Simulation summary

Formula; Case; Method; Remark; Shortest Mo-O bond distance [Å]; Maximum bond distance r_max(Mo–O) [Å]; Molybdenum–chlorine bond length [Å]; Adsorbate–surface Mo–Ni bond length [Å]; Vertical position with respect to the top non-H surface atom prior to adsorption [Å]
pristine Ni(111); "Mo atom (in ClMoO2; bonded to 2 O and Cl, and to Ni of the surface) of reacted MoO2Cl2 (split into ClMoO2 (on Ni) and Cl (on Ni)), coverage 1.20 per nm²"; r2SCAN+rVV10; other products may be lower; 1.75; 1.80; 2.27; 2.24; 2.0